Calculated properties

Bi2Se2S [R3m] by r2SCAN+rVV10 and r2SCAN (remark: signs depend on the cell's orientation) => piezo coefficient d15 -17.1 pC/N, piezo coefficient d22 5.4 pC/N, piezo coefficient d31 0.0 pC/N, piezo coefficient d33 -6.1 pC/N
CaAl2O4 [P21] by r²SCAN (remark: signs depend on the cell's orientation) => piezo coefficient d14 -0.9 pC/N, piezo coefficient d16 -4.0 pC/N, piezo coefficient d21 2.3 pC/N, piezo coefficient d22 -7.1 pC/N, piezo coefficient d23 -0.9 pC/N, piezo coefficient d25 0.6 pC/N
Ag₄CdGe₂S₇ [No. 9] by r²SCAN (remark: signs depend on the cell's orientation) => piezo coefficient d31 6.5 pC/N, piezo coefficient d32 -3.2 pC/N, piezo coefficient d33 -5.3 pC/N, piezo coefficient d35 11.9 pC/N
Cu₂ZnHfS₄ [No. 121] by r²SCAN (remark: signs depend on the cell's orientation) => piezo coefficient d14 2.9 pC/N, piezo coefficient d36 3.8 pC/N
GaPOS₃ [No. 1] by r²SCAN (remark: signs depend on the cell's orientation) => piezo coefficient d21 -1.8 pC/N, piezo coefficient d22 0.2 pC/N, piezo coefficient d23 1.2 pC/N, piezo coefficient d24 -1.8 pC/N, piezo coefficient d25 1.1 pC/N, piezo coefficient d26 2.0 pC/N
La₃(TeO₆)(BO₃) [No. 173] by r²SCAN (remark: signs depend on the cell's orientation) => piezo coefficient d14 -1.9 pC/N, piezo coefficient d15 2.9 pC/N, piezo coefficient d31 -0.1 pC/N, piezo coefficient d33 -0.9 pC/N
NaGe₃P₃ [No. 26] by r²SCAN (remark: signs depend on the cell's orientation) => piezo coefficient d15 -4.0 pC/N, piezo coefficient d24 -9.5 pC/N, piezo coefficient d31 -2.3 pC/N, piezo coefficient d32 -6.1 pC/N, piezo coefficient d33 9.7 pC/N
Mg4CdTe5 [P3m1] by r2SCAN+rVV10 and r2SCAN (remark: signs depend on the cell's orientation) => piezo coefficient d15 9.2 pC/N, piezo coefficient d22 0.2 pC/N, piezo coefficient d31 3.3 pC/N, piezo coefficient d33 -6.6 pC/N
BaFe2(PO4)2 [P1] by r2SCAN+U and HSE06 (remark: signs depend on the cell's orientation) => piezo coefficient d11 1.4 pC/N, piezo coefficient d12 -0.8 pC/N, piezo coefficient d13 -0.6 pC/N, piezo coefficient d14 2.2 pC/N, piezo coefficient d15 1.3 pC/N, piezo coefficient d16 -1.9 pC/N
CaIn2SnO6 [R3] by r²SCAN (remark: signs depend on the cell's orientation) => piezo coefficient d11 -2.2 pC/N, piezo coefficient d14 1.2 pC/N, piezo coefficient d15 2.1 pC/N, piezo coefficient d22 0.4 pC/N, piezo coefficient d31 0.1 pC/N, piezo coefficient d33 0.0 pC/N
Ti3Pt4Bi2Sb2 [I-42m] by r²SCAN (remark: signs depend on the cell's orientation) => piezo coefficient d14 -7.2 pC/N, piezo coefficient d36 -6.1 pC/N
Cu₂B₂Se₃S [No. 5] by r²SCAN (remark: signs depend on the cell's orientation) => piezo coefficient d34 -1.1 pC/N, piezo coefficient d36 -0.2 pC/N
NiAlCr4S8 [F-43m] by r2SCAN and HSE06 (remark: signs depend on the cell's orientation) => piezo coefficient d14 1.1 pC/N
Gd₅V₂O₁₂ [No. 5] by r2SCAN+U and HSE06 (remark: signs depend on the cell's orientation) => piezo coefficient d14 0.9 pC/N, piezo coefficient d16 -1.1 pC/N, piezo coefficient d21 -1.4 pC/N, piezo coefficient d22 4.9 pC/N, piezo coefficient d23 0.7 pC/N, piezo coefficient d25 -1.5 pC/N
Na2NiO2 [Cmc21] by r2SCAN+U (remark: signs depend on the cell's orientation) => piezo coefficient d15 -23.4 pC/N, piezo coefficient d24 -1.6 pC/N, piezo coefficient d31 -0.2 pC/N, piezo coefficient d32 6.8 pC/N, piezo coefficient d33 -5.8 pC/N
HgZnSeS [R3m] by r2SCAN+rVV10 and r2SCAN (remark: signs depend on the cell's orientation) => piezo coefficient d15 10.7 pC/N, piezo coefficient d22 6.5 pC/N, piezo coefficient d31 3.4 pC/N, piezo coefficient d33 -6.8 pC/N
TiS₂ [No. 186] by r2SCAN+rVV10 and r2SCAN (remark: signs depend on the cell's orientation) => piezo coefficient d15 -2.6 pC/N, piezo coefficient d31 0.1 pC/N, piezo coefficient d33 3.5 pC/N
wurtz-stannite Li₂CdSnS₄ by r²SCAN (remark: signs depend on the cell's orientation) => piezo coefficient d15 12.6 pC/N, piezo coefficient d24 10.1 pC/N, piezo coefficient d31 2.3 pC/N, piezo coefficient d32 6.3 pC/N, piezo coefficient d33 -7.8 pC/N
BaMnF5 [P212121] by r2SCAN+U and HSE06 (remark: signs depend on the cell's orientation) => piezo coefficient d14 4.7 pC/N, piezo coefficient d25 0.5 pC/N, piezo coefficient d36 0.5 pC/N
FeIn₂TeSe₃ [No. 1] by r2SCAN+rVV10 and PBEsol+U (remark: signs depend on the cell's orientation) => piezo coefficient d21 -0.1 pC/N, piezo coefficient d22 -0.3 pC/N, piezo coefficient d23 1.2 pC/N, piezo coefficient d24 3.4 pC/N, piezo coefficient d25 3.8 pC/N, piezo coefficient d26 -0.7 pC/N
Ni₃Cr₂O₈ [No. 20] by PBEsol+U (remark: signs depend on the cell's orientation) => piezo coefficient d14 8.1 pC/N, piezo coefficient d25 -4.9 pC/N, piezo coefficient d36 1.1 pC/N
Ag2SiSe3 [Cc] by r2SCAN+rVV10 and r2SCAN (remark: signs depend on the cell's orientation) => piezo coefficient d31 -3.9 pC/N, piezo coefficient d32 -0.6 pC/N, piezo coefficient d33 3.9 pC/N, piezo coefficient d35 11.6 pC/N
CuMg₂InS₄ [No. 121] by r²SCAN (remark: signs depend on the cell's orientation) => piezo coefficient d14 7.5 pC/N, piezo coefficient d36 8.8 pC/N
ordered Ba₀.₅Sr₁.₅Si [No. 26] by r²SCAN (remark: signs depend on the cell's orientation) => piezo coefficient d15 11.4 pC/N, piezo coefficient d24 -4.2 pC/N, piezo coefficient d31 1.7 pC/N, piezo coefficient d32 -7.3 pC/N, piezo coefficient d33 7.7 pC/N
Cu₂ZnSiSe₃S [No. 8] by r²SCAN (remark: signs depend on the cell's orientation) => piezo coefficient d11 -0.2 pC/N, piezo coefficient d12 0.2 pC/N, piezo coefficient d13 0.2 pC/N, piezo coefficient d15 -0.4 pC/N, piezo coefficient d24 1.2 pC/N, piezo coefficient d26 0.4 pC/N
Cu₂MoS₄ [No. 111] by r2SCAN+rVV10 and r2SCAN (remark: signs depend on the cell's orientation) => piezo coefficient d14 3.7 pC/N, piezo coefficient d36 3.7 pC/N
CuFeCr4S8 [F-43m] by r2SCAN+U and HSE06 (remark: signs depend on the cell's orientation) => piezo coefficient d14 -0.6 pC/N
Ca₅(BO₃)₃F [No. 8] by r²SCAN (remark: signs depend on the cell's orientation) => piezo coefficient d11 1.8 pC/N, piezo coefficient d12 1.8 pC/N, piezo coefficient d13 -1.6 pC/N, piezo coefficient d15 8.6 pC/N, piezo coefficient d24 9.5 pC/N, piezo coefficient d26 5.4 pC/N
NaNd₃GeS₇ [No. 173] by r²SCAN (remark: signs depend on the cell's orientation) => piezo coefficient d14 -2.3 pC/N, piezo coefficient d15 -4.9 pC/N, piezo coefficient d31 -10.4 pC/N, piezo coefficient d33 23.0 pC/N
AgInAl₄Te₈ [No. 5] by r2SCAN+rVV10 and r2SCAN (remark: signs depend on the cell's orientation) => piezo coefficient d34 -3.4 pC/N, piezo coefficient d36 -0.8 pC/N
alpha-Na₂S₂ [No. 189] by r²SCAN (remark: signs depend on the cell's orientation) => piezo coefficient d11 -1.7 pC/N
BaAg₂SnTeSe₃ [No. 1] by r2SCAN+rVV10 and r2SCAN (remark: signs depend on the cell's orientation) => piezo coefficient d11 10.7 pC/N, piezo coefficient d12 -5.9 pC/N, piezo coefficient d13 -1.1 pC/N, piezo coefficient d14 -5.9 pC/N, piezo coefficient d15 -0.3 pC/N, piezo coefficient d16 -3.5 pC/N